Q: What does HSE06 ΔSCF on r²SCAN+rVV10 geometries give for a Hf atom (bonded to 4 N, and to N of the surface) of intact adsorbed Hf(NMe2)4 on amorphous Si3N4 with 4.3 NH2 and 4.3 NH per nm² (coverage 0.86 per nm²) (remark: not checked against measurements; one small patch, and a learned potential made the glass; the surface is metastable, as it has a lower form; a bond of the surface opens; less sure for a transition metal in a compound)?
A: The Hf 4f7/2 chemical shift ΔE$_B$ relative to Hf with 4 N nearest neighbours in Hf(NMe2)4 vapour is -0.12 eV.

Task: estimate the r²SCAN+rVV10 result for (3-aminopropyl)triethoxysilane adsorbed on TiN(111), with a full layer of O in the places of the next N, and H on one O in three (coverage 0.62 per nm², reacted: SiC9H24NO3 (with H from the surface, unbound)) (remark: not checked against measurements; an idealized termination; other products may be lower).
Answer: ΔE$_{ads}$, reactive, from the gas phase (exothermic < 0) -2.00 eV

Task: estimate the ωB97M-V//ωB97X-D3(BJ) result for gaseous RuF2(NH2) (name: amidodifluororuthenium) (remark: a ground state's spin is unsure).
Answer: ground-state spin multiplicity (2S + 1) 2

Q: What does LDA give for wurtzite-structure BeO with 50% of its cation sites occupied by Mg (zero stress, one Be$_{24}$Mg$_{24}$O$_{48}$ special quasirandom structure (SQS)) (remark: not checked against measurements)?
A: The clamped static relative permittivity perpendicular to the c axis is 7.59, the c-axis static dielectric constant, strain-clamped is 9.73, the high-frequency dielectric constant perpendicular to the c axis is 3.08 and the out-of-plane optical dielectric constant (parallel to c) is 3.12.

Q: What does binary-encounter-Bethe (BEB) theory on Hartree-Fock orbitals with an ωB97M-V threshold give for gaseous SiCl(NH3) (name: amminechlorosilicon) (remark: not checked against measurements)?
A: The total electron-impact ionization cross section at 8 eV is 0.648 Å², the total electron-impact ionization cross section at 10 eV is 1.34 Å², the total electron-impact ionization cross section at 12 eV is 2.20 Å², the total electron-impact ionization cross section at 15 eV is 3.84 Å², the total electron-impact ionization cross section at 20 eV is 6.07 Å² and the total electron-impact ionization cross section at 30 eV is 8.92 Å².

Q: What does r²SCAN+rVV10 give for the band of the O-H stretch of weakly hydrogen-bonded OH bonded to Al (6 modes per cell) on AlN(10-10) with OH and H coadsorbed one per site on all first-layer Al and N atoms respectively (simulation cell of 0.9 nm²)?
A: The mean harmonic wavenumber weighted by IR intensity is 3749 cm-1 and the harmonic wavenumber ν̃ of the deuterated analogue (D instead of H) is 2730 cm-1.

Task: estimate the PBEsol result for migration of the $\mathrm{Ag_{Au}}$–$\mathrm{V_{Au}}$ pair in face-centered cubic gold (path: the lowest for long-range travel) (remark: a rival form or path lies close; this method missed its lab check).
Answer: migration energy E$_m$ at ΔV/V$_0$ = -1.5% (hydrostatic) 0.697 eV, migration energy E$_m$ at ΔV/V$_0$ = +1.5% (hydrostatic) 0.602 eV, diffusion barrier with -2% equibiaxial strain applied in the (111) plane (most favourable orientation) 0.679 eV, diffusion barrier with +2% equibiaxial strain applied in the (111) plane (most favourable orientation) 0.580 eV, diffusion barrier for the most favourable orientation under uniaxial [100] loading, strain -1% 0.627 eV and diffusion barrier for the most favourable orientation under uniaxial [100] loading, strain +1% 0.597 eV

Q: What does r²SCAN+rVV10 give for one He atom in amorphous Si$_{36}$N$_{22}$C$_{28}$H$_{54}$ (SiCN:H, [H] = 39 at.%) (at the diffusion bottleneck of one supercell, ring containing 13 Si, 10 C and 3 N, centred 1.98 Å from the nearest atom of the undistorted network, closest approach He···H 2.04 Å) (remark: the glass is a bond-switching model)?
A: The length of the activated jump is 5.4 Å, the greatest start-to-end displacement of an atom of the glass matrix in the activated hop is 0.0 Å, the migration energy E$_m$ for that individual jump from its shallower side, computed with coarser settings is 0.17 eV and the E$_m$ of that single hop from its lower-energy site (coarser settings) is 0.17 eV.